Computed values

| Formula | Symmetry | Case | Theory | Result |
|---|---|---|---|---|
| (100)-oriented AlMn<sub>2</sub>As surface | P2<sub>1</sub>, no. 4 | film thickness 9.4 Å | DFT-PBE | magnetic moment 1.09 μ_B/atom |
| (11-20)-oriented InLiS<sub>2</sub> surface | R3m, no. 160 | film thickness 7.5 Å | HSE06@PBE | electron affinity χ 3.58 eV |